Simulation summary

Formula & Symmetry & Theory & Valence spin splitting [meV] & Valence spin splitting coefficient α [eV Å] & Conduction spin splitting [meV] & Conduction spin splitting coefficient α [eV Å] \\
\hline
rhombohedral CsTl(SeO$_{4}$)$_{2}$ & R$\bar{3}$ & r²SCAN + spin-orbit coupling & 0.00 & 0.00 & 0.00 & 0.00 \\